Computed values

The S_i defect in TiAlN2 (I4_1/amd, tetragonal) (kick-out configuration with S on the N site, in equilibrium with 1 bar H2S and 1 bar H2, provided no compound precipitates) was studied in r2SCAN+rVV10 on rescaled r2SCAN geometries (remark: not checked against measurements; the small cell strains the interstitial, raising its energy), where its log10 of the sulfur solubility (atoms per host atom) at 100 °C equals -87.9, its log10 of the sulfur solubility (atoms per host atom) at 400 °C equals -50.0 and its log10 of the sulfur solubility (atoms per host atom) at 800 °C equals -32.2. Within RPBE, Mn on Ti sites of the (101) twin boundary in the C54 polymorph of TiSi2 (1.24 solute atoms per square nanometre, a-axis shortest, c-axis longest) (remark: not checked against measurements) is found to have a segregation energy from the same sort of site in bulk TiSi2 (negative if bound) at the most stable site of -0.10 eV. Within HSE06 ΔSCF on r2SCAN+rVV10 geometries, a C atom (bonded to 3 H and Ga) of intact adsorbed GaMe3 on AlN(0001), with three F for every four top Al atoms (coverage 1.00 per nm²) (remark: not checked against measurements; the slab has an unscreened polarization field; at best metastable, as a reacted form is lower; a bond of the surface opens) is found to have a C 1s core-electron binding energy shift (ΔCEBE) from C attached to 3 H and one Ga in gaseous Me3Ga of -0.04 eV. Within r2SCAN, the Zn_Al defect in α-Al2O3 (R-3c, rhombohedral) (spin state with total moment 2 μB for defect charge +1 and 1 μB for defect charge 0) (remark: such energies were too low in their lab check) is found to have a vertical emission energy for radiative electron capture at charge state +1 of 6.30 eV and an optical ionization energy (vertical) for hole detrapping from charge +1 of 0.85 eV. Within harmonic transition-state theory on RPBE//rev-vdW-DF2, *Al(C2H5)3Cl + *RuCl(CO)3 → *Al(C2H5)2Cl + *Ru(C2H5)Cl(CO)3 on the mixed Al/Ru-terminated RuAl(110) surface (remark: a bond is so stretched that an adsorbate may be little more than its pieces; a lower path, on which other bonds change too, may exist; the barrier may be far too high, as the path may not begin at the reactant's lowest pose; only an estimate, as no saddle converged) is found to have a log10 of the forward rate constant in s⁻¹ at 200 °C, per site at unit coverages of -11.8, a log10 of the forward rate constant in s⁻¹ at 300 °C, per site at unit coverages of -7.6 and a log10 of the forward rate constant in s⁻¹ at 400 °C, per site at unit coverages of -4.7. Within ωB97X-D3(BJ), the gas-phase oxidative addition Ru(C2H5)Cp(CO) + HBr → RuH(C2H5)CpBr(CO) is found to have a q_Hirshfeld(Ru) in the first reactant of 0.29 e, a R_Br–H (reacting bond in reactant 2) of 1.42 Å, a Mayer bond index for the Br-H bond that reacts in the second reactant of 0.99 and a Hirshfeld charge on Br in the second reactant of -0.10 e. Within HSE06, interstitial H near the interface of Al2O3 on cation-terminated In0.5Ga0.5As(001) (4.3 Å into the In0.5Ga0.5As from interface 1, the upper cation-terminated (001) face of In0.5Ga0.5As against Al2O3, bonded to 1 As at charge +1, bonded to 1 Ga at charge -1) (remark: one site in one model; its depth differs with its charge; this method missed its lab check) is found to have a spacing of the (q/q−1) and (q+1/q) charge transition levels, U_eff = ε(q/q−1) − ε(q+1/q), at q = 0 of -0.73 eV. Within r2SCAN, the Hf_Zr-F_O associate in baddeleyite (ZrO2) (charge +1, on the O site with 3 Zr at 2.05 to 2.16 Å, atom: O with 1 Hf at 2.07 Å and 3 Zr at 2.16 to 2.29 Å, 2.1 Å from the defect) is found to have an O Bader charge q (ground state) of -1.34 e and a change in O Bader charge relative to the perfect crystal of 0.02 e. Within HSE06 ΔSCF on r2SCAN+rVV10 geometries, an O atom (bonded to C; 3.7 Å above the adsorbate-free surface's top heavy atom) of intact adsorbed Mo(CO)6 on clean m-HfO2(001) (adsorbed at an areal density of 0.95/nm²) (remark: its lab check passed, but had no case like this; the surface is metastable, as it has a lower form; a bond of the surface opens) is found to have an EB(O 1s) (adsorbate-free surface E_vac = 0, calibrated to one experimental line) of 538.96 eV and a ΔBE(O 1s) vs. the substrate peak of 2.92 eV. gas-phase abstraction from RhH(PF3)4 by atomic hydrogen to form Rh(PF3)4 and H2 was studied in transition-state theory with Eckart tunneling on ωB97M-V//ωB97X-D3(BJ) (remark: not checked against measurements), where its log10 of the reaction efficiency k/k_coll at 100 °C in the high-pressure limit equals -2.5, its log10 of the reaction efficiency k/k_coll at 200 °C in the high-pressure limit equals -2.4, its log10 of the reaction efficiency k/k_coll at 300 °C in the high-pressure limit equals -2.3 and its log10 of the reaction efficiency k/k_coll at 400 °C in the high-pressure limit equals -2.2. The N_i-Ge_Ga associate in wurtzite GaN (most favourable atomic arrangement for each defect charge) was studied in HSE06 (remark: it may have changed its form; not checked against measurements), where its ΔE_form (-2% biaxial strain, (001) plane, q = 0) equals 398 meV. A Zn atom (bonded to 4 O at 1.93 to 2.00 Å) in amorphous Ga-Zn oxide (Ga:Zn = 2:1) (defect-free, quenched sample 5) was studied in r2SCAN with semicore states (remark: such values missed their lab check; a learned potential made the glass; the sign means little, as η is near 1), where its C_Q (e²qQ/h) of ⁶⁷Zn equals 8.6 MHz. Within PBEsol on HSE06 geometries, the Ni_Si defect in sinoite (Si2N2O) (charge +1, spin 5/2, about C1 symmetry, nucleus: Si with 1 O at 1.61 Å and 3 N at 1.71 to 1.74 Å, 3.09 Å from the atom with the most spin, mean of 2 alike) (remark: the isotropic part lacks core polarization) is found to have an isotropic part of the ²⁹Si hyperfine tensor of 3.16 MHz and a ²⁹Si anisotropic HFCC A_aniso (A∥ = A_iso + 2A_aniso) of -0.38 MHz. Within rev-vdW-DF2, HCOOH* → COOH* + H* on Ir(211) at a MeCp precoverage of 1.6 nm⁻² (slab area 1.82 × 10⁻¹⁴ cm² per cell) is found to have a stretched C-H bond length in the TS geometry (bond breaking) of 1.19 Å, a rigid-slab imaginary frequency at the first-order saddle point, given as a positive number of 275 cm-1, a net QTAIM charge on the adsorbate in the transition state of -0.36 e and a zero-point vibrational energy correction to the forward reaction barrier of -0.07 eV. A C atom (in CO; bonded to O, and to 2 Si of the surface) of reacted CO (inserted into a surface Si-Si bond) on bare Si(111), with adatoms and rest atoms (2×2) (coverage 0.65 per nm²) was studied in r2SCAN on r2SCAN+rVV10 geometries (remark: the real surface's full reconstruction is left out; other products may be lower), where its ground-state q_Bader(C) equals 0.03 e. Within LAK with a full core hole on r2SCAN geometries, an O atom (of a hydroxyl; neighbours Ga at 1.86 Å (which has 4 O), In at 2.19 Å (6 O); H at 0.995 Å; 1.0 Å from the defect) at interstitial H (charge +1; as a hydroxyl; nearest metals Ga at 2.5 Å, In at 2.7 Å, Zn at 2.8 Å, Ga at 3.1 Å and In at 3.1 Å) in amorphous phase of In-Ga-Zn-O with 3:2:1 cation stoichiometry (remark: such values missed their lab check; a learned potential made the glass; includes a lasting rearrangement of the glass) is found to have a ΔE_onset (O K-edge XAS, relative to the same atom without the defect) of 2.26 eV and a shift of the intensity-weighted mean energy of the O K-edge absorption vs. the same atom with the defect absent of 1.31 eV. the gas-phase silylation Rh(EtCp)(cod) + SiH4 → Rh(SiH3)(cod) + EtCpH (EtCpH: 1-ethylcyclopentadiene, cod: 1,5-cyclooctadiene) was studied in r2SCAN-D4//ωB97X-D3(BJ) (remark: not checked against measurements; part of the path wasn't followed, so the barrier may be higher; a lower saddle may exist), where its H(TS) − ΣH(isolated starting reactants) at 298 K for step 1 of 2 on the singlet path equals 108.5 kJ/mol. Within r2SCAN, interstitial Cl in amorphous In-Ga-Zn oxide (In:Ga:Zn = 1:4:1) (Fermi level at the conduction band minimum, against ½Cl2) (remark: a learned potential made the glass; not checked against measurements) is found to have a SD of E_form over sites (charge state -1) of 0.54 eV. Within ωB97M-V/SMD//B3LYP-D4, the transition state in the aqueous oxidation of the Ge-H bond of Ge(GeH3)(SiH3)2-H (a cluster model of SiGe) by H2O2 (3 further explicit waters, etchant at 1 mol/L, one-step oxidation; at this point: Ge-O forms, H-O forms, Ge-H breaks, O-O breaks and H transfer) (remark: probably too high, as this functional overestimates saddles with a long O-O bond) is found to have a bond order (Wiberg) of the Ge–H linkage to the departing fragment of 0.61, a central Ge atomic charge (IAO) of -0.04 e, an IAO partial charge of the leaving hydrogen atom of 0.06 e and a Wiberg bond order of the Ge–O bond being formed of 0.13. Within DD-r2SCAN, the V_As-Zn_Ga associate in cubic GaAs (spin-polarized, total moment 1 μB at charge state +1 and 0 μB at charge state 0, not the lowest-energy structure but a metastable one at charge state 0) (remark: one charge is never the lowest (negative U); such values missed their lab check) is found to have a relaxation energy in charge state 0, from the equilibrium geometry of charge state +1 of 0.71 eV. The reaction Si-H + HCl → Si-Cl + H2 of one molecule with one Si-H bond in amorphous silicon nitride with excess silicon and 13 at.% incorporated H (SiN:H, simulated as Si52N56H16) (lowest identified by screening such bonds) was studied in r2SCAN+rVV10 (remark: barely checked against measurements; the glass is a bond-switching model; probably about 0.2 eV too low, to judge by coupled cluster on molecules; the molecule may have easier ways to react), where its transition-state energy relative to the gas-phase molecule and pristine glass equals 0.17 eV. the first intermediate of W–O bond scission in WO2(OH)-OWO2OH (WO3 cluster model) by HBr in water (3 further explicit waters, etchant at 1 mol/L, its parts already together, a path on which the metal first binds the new group; at this point: with the bond whole and a new group other than water on the metal) was studied in B3LYP-D4/C-PCM, where its W-O bond distance (bond to the leaving group) equals 1.889 Å, its d(W–Br) of the new bond equals 2.599 Å and its angle between the newly formed bond and the leaving-group bond equals 154 deg. Within r2SCAN, N diffusion along the symmetric tilt grain boundary of hcp Ru with boundary plane (11-22) and tilt axis [1-100] (remark: this method missed its lab check) is found to have an interstitial N migration energy along [1-100] of 1.07 eV and an interstitial N migration energy along [11-2-3] of 0.92 eV. Within r2SCAN, an O atom (bonded to 3 Ga; 2.42 Å from the defect) at an O vacancy (charge +2; the missing O was bonded to 3 Ga; nearest metals Ga at 1.6 Å, Ga at 2.1 Å, Ga at 2.2 Å, Ga at 3.1 Å and Ga at 3.3 Å) in Ga2O3 in the amorphous phase (remark: not checked against measurements; a learned potential made the glass; includes a lasting rearrangement of the glass; without the cell's charged background, about 0.2 eV higher per unit of positive charge; with the core hole its sign may differ) is found to have an initial-state contribution to the O 1s binding energy shift from the average over O atoms in the defect-free film of -0.13 eV and an initial-state oxygen 1s core-electron binding energy minus that of the same atom without the defect of -0.07 eV. Within RPBE//rev-vdW-DF2, the dissociation of adsorbed Co(CH2CHCH2)(CO)3 into adsorbed Co(CH2CHCH)(CO)3 and H on Co/Si-terminated CoSi(100) with 6.4 preadsorbed Cl atoms per nm² (slab area 1.56 × 10⁻¹⁴ cm² per cell) (remark: the surface itself rearranges; the layer rearranges into a higher form than its reference, and a lower one may exist; the barrier may be too high, as the path starts above the reactants' lowest state; the reactant is unbound in this method, so this means little) is found to have an activation energy (Ea) relative to the adsorbed reactant state of 0.34 eV. the reaction Co(tmeda)Cl2* → CoCl2* + tmeda* on Si-terminated CoSi2(111) precovered with 8.1 H per nm² (1.49 nm² cell, tmeda: tetramethylethylenediamine) was studied in harmonic transition-state theory on RPBE//rev-vdW-DF2 (remark: the layer has a lower arrangement that the search missed; may be too fast, as any rise to the separated fragments isn't counted), where its log10 γ (reaction probability per gas-phase collision with the surface, no blocking by the layer, 300 °C) equals -8.5. Within optB88-vdW on rev-vdW-DF2 geometries, an ordered monolayer of the amine C4H11N (R-NH2 → RNH2*, R = butyl) on uncovered (110) surface of TiO2 with the rutile structure (2.61 molecules per square nanometre, with 1 in the computational cell) (remark: not checked against measurements; sensitive to the slab's thickness) is found to have a ΔE_rxn per molecule (vs uncoated surface + gas, negative if favourable) of -1.86 eV. Within HSE06 on r2SCAN geometries, a Zn atom (bonded to 4 O; 2.56 Å from the defect) at interstitial H (charge -1; as a hydroxyl; nearest metals Zn at 2.4 Å, Zn at 2.6 Å, Zn at 2.7 Å, Zn at 2.7 Å and Zn at 2.7 Å) in Ga-Zn-O in the amorphous phase (Ga:Zn at. ratio 1:5) (remark: such values missed their lab check; a learned potential made the glass; metals trap two of the electrons, and in HSE06 such forms are almost never as stable as charge +1; includes a lasting rearrangement of the glass) is found to have a C_Q (e²qQ/h) of ⁶⁷Zn of 22.6 MHz. Within r2SCAN+rVV10, the etch step *La + *OH + HCl(g) → *La-Cl + H2O(g) (HCl turning OH into H2O) on hydroxylated hexagonal La2O3(0001), with 10.0 OH per nm² (simulation box with 1.20 nm² in-plane area) (remark: not checked against measurements; a higher saddle may lie on the way; includes a rearrangement after desorption; no saddle was found; the surface has many forms, and lower ones may exist; the surface is metastable, as it has a lower form) is found to have an overall energy barrier (largest increase from any state to a subsequent one, including desorption) of 0.38 eV. An O atom (neighbours In at 2.05 Å (which has 6 O), In at 2.08 Å (6 O), In at 2.15 Å (6 O)) in amorphous In-Ga oxide (In:Ga = 2:1) (defect-free, quenched sample 6, 1 eV broadening, energy scale calibrated to ZnO's measured peak) was studied in r2SCAN with a full core hole (remark: such values missed their lab check; a learned potential made the glass), where its oxygen K-edge XAS onset (0.25 Mb cross-section threshold) equals 531.54 eV, its normalized first moment of the O K-edge XAS spectrum over 528–548 eV equals 538.18 eV, its location of the 1st of 3 maxima in the O K-edge absorption cross-section equals 533.5 eV, its O K-edge XAS peak position (peak 2 of 3) equals 536.5 eV and its E_peak (O K-edge absorption, peak 3 of 3) equals 538.3 eV. Within RPBE on rescaled rev-vdW-DF2 geometries, N at a subsurface interstitial site of Al-terminated θ-CuAl2(001) (weakest-bound of 4 N_ads per cell (5.5 nm⁻²) taken to its lowest-energy site with depth between 2.15 and 5 Å, the rest remaining N_ads) (remark: the same calculation in rev-vdW-DF2 missed its lab check on pure metals) is found to have an energy relative to adsorbed N of 0.70 eV. Within r2SCAN+rVV10//rev-vdW-DF2, CH3CHCHN(CH3)CH3* on Al-terminated Ni2Al3(10-11) (remark: the same calculation in rev-vdW-DF2 missed its lab check) is found to have a binding energy to the surface (negative if bound) of -2.36 eV and a reaction energy to form it from the gases CH4, NH3 and H2 of 3.28 eV.